Formula & Symmetry & Method & Longitudinal wave velocity of the polycrystalline aggregate [km s⁻¹] & Transverse acoustic velocity vT in polycrystalline form [km s⁻¹] & θD from the mean sound velocity [K] \\
\hline
Cs₂BiF₆ (cesium bismuth fluoride) & Fm3̄m & SevenNet-0 (machine-learned potential) & 1.747 & 0.881 & 100.8 \\
Rh6Mg4InGa & I4/mmm & DFT (PBEsol) & 5.359 & 2.953 & 400.0 \\
intermetallic TaMn₂Co₃ & Cmmm & DFT (PBEsol) & 5.644 & 3.021 & 436.0 \\
intermetallic ScMo₂Al₂In₂ & Imm2 & DFT (PBEsol) & 5.775 & 3.236 & 409.4 \\
intermetallic Co₃Pd & Pm3̄m & EAM (force field) & 5.134 & 2.474 & 358.9 \\
Li8Te3S & Pm-3m & DFT (PBEsol) & 4.291 & 2.601 & 313.3 \\
In6AlGa3P4As6 & Pm & MACE-MPA-0 (machine-learned potential) & 4.448 & 2.329 & 261.5 \\
IrRhZnSi (iridium rhodium zinc silicide) & F4̄3m & PET-MAD-S 1.6 (machine-learned potential) & 5.235 & 2.623 & 373.2 \\
Ca₃PCl₃ perovskite & - & vdW-DF2 & 5.838 & 3.459 & 378.1 \\
GdPd2Ga2Si & Cmmm & hybrid DFT (HSE06) & 4.983 & 2.756 & 354.9 \\
TaIrGe & F-43m & PET-MAD-S 1.6 (machine-learned potential) & 4.628 & 2.396 & 304.9 \\
TaNbPd6 & P-6m2 & DFT (PBEsol) & 5.328 & 2.755 & 372.5 \\